Simulation summary

When trigonal MgCd$_5$Se$_6$ (P3m1) is calculated with PBEsol, the unit-cell parameter a is 4.290 Å, the length of lattice vector c is 20.94 Å, the mass density is 5.275 g/cc and the nearest-neighbor distance averaged over all atoms is 2.618 Å.
When rhombohedral Ti$_4$CrN$_5$ (R-3m) is calculated with PBE, the unit-cell parameter a is 3.003 Å, the length of lattice vector c is 36.20 Å, the mass density is 5.522 g/cc, the nearest-neighbor distance averaged over all atoms is 2.107 Å, the min. Ti–1NN distance is 2.118 Å and the maximum distance from Ti to its first-shell neighbors is 2.129 Å.